{"formula": "RbKNaCuF6", "sg": "F-43m", "xc": "vdW-DF2", "transverse speed of sound in a polycrystal [km/s]": 2.732, "elastic Debye temperature [K]": 365.4}
{"formula": "Cd4ZnS3Se2", "sg": "Cm", "xc": "PBEsol", "transverse speed of sound in a polycrystal [km/s]": 1.911, "elastic Debye temperature [K]": 219.8}
{"formula": "Ba8SbAs3H4", "sg": "I4mm", "xc": "PET-MAD-S 1.6 (machine-learned potential)", "transverse speed of sound in a polycrystal [km/s]": 1.925, "elastic Debye temperature [K]": 205.9}
{"formula": "BaSrAg8Zn2", "sg": "P-6m2", "xc": "PBEsol", "transverse speed of sound in a polycrystal [km/s]": 1.772, "elastic Debye temperature [K]": 215.3}